Calculated properties

reaction Ru(tmm)(CO)3* → Ru(tmm)(CO)2* + CO* on Ru(10-15) precovered with 8.9 NH per nm², 1.69 nm² cell, tmm: trimethylenemethane by harmonic transition-state theory on RPBE//rev-vdW-DF2 (remark: may be too fast, as any rise to the separated fragments isn't counted) -> log10 of the reaction probability per collision from the gas (300 °C, if the layer doesn't block it) -20.8
reaction HI* → H* + I* on Mo(110) precovered with 1.1 PhMe per nm², simulation cell of 1.75 nm² in the surface plane by harmonic transition-state theory on RPBE//rev-vdW-DF2 (remark: any barrier to entering the layer is left out) -> log10 of the reaction probability per collision from the gas (300 °C, if the layer doesn't block it) -0.8